{"formula": "hexagonal Li2Ca (10-10)", "case": "5.3 Å thin film", "xc": "r2SCAN", "computed energy band gap [eV]": 0.00}